Calculations on tungsten molybdenum carbide (WMoC<sub>2</sub>) in P-6 with hybrid DFT (HSE06) yield a volume per atom of 10.9 A^3/atom.
Calculations on InAlPSb in Pmm2 (-3% (001) biaxial strain, out-of-plane dimension fixed) with DFT-LDA yield an energy relative to the unstrained structure of 22.73 meV/atom and an average in-plane normal stress (+ tensile, − compressive) of -4.903 GPa.
With HSEsol+SOC, we obtain for intermetallic MoAu<sub>3</sub> in P6<sub>3</sub>/mmc a calculated energy gap of 0.00 eV.
With DFT-LDA, we obtain for MnPd2In in Fm-3m (at 10 GPa) an electronic density of states near the Fermi level (within about 0.2 eV) of 0.482 states/eV per atom, a mean Fermi velocity ⟨v<sub>F</sub>⟩ of 6.322 10⁵ m/s, an electron spin polarization in an energy window around E<sub>F</sub> of -25.51 % and a highest spin moment of any atom of 3.687 μB. As measured, MnPd2In (cubic, Fm-3m) at ambient pressure has an ordered moment of 4.3 μB (for Mn, 4.2 K).
With DFT (r2SCAN), we obtain for MnCo2FeN in P4/mmm a net magnetic moment μ of 1.89 Bohr magnetons per atom.
Calculations on Y<sub>2</sub>O<sub>2</sub>Se (yttrium oxyselenide) in P-3m1 with PBEsol on HSE06 bands with spin–orbit coupling yield a hole mobility in the ab plane at 300 K of 44.31 cm²/Vs, a mobility of holes in the c direction at 300 K of 6.413 cm²/Vs, a hole mobility at 300 K averaged over directions in the strained plane of 44.31 cm²/Vs and a hole drift mobility perpendicular to the plane of strain (T = 300 K) of 6.413 cm²/Vs.
Calculations on titanium nickel platinum germanide (Ti<sub>4</sub>NiPt<sub>3</sub>Ge<sub>4</sub>) in P-43m with DFT (r2SCAN) yield a direction-averaged hole mass m<sub>h</sub> (harmonic mean) of 0.659 m_0, a VRH shear modulus G of 72.52 GPa, a Hill-averaged Young's modulus of 189.7 GPa, a largest normal-mode wavenumber at the simulation cell's Brillouin-zone center of 302.5 cm-1, an E<sub>mix</sub> (ref. TiPtGe and TiNiGe, both F-43m) of 14.73 meV/atom and a Poisson's ratio ν<sub>H</sub> in the Hill approximation of 0.308.
Calculations on intermetallic YGa<sub>2</sub> in Cmcm with DFT-LDA yield an electronic density of states near the Fermi level (within about 0.2 eV) of 0.457 states/eV per atom.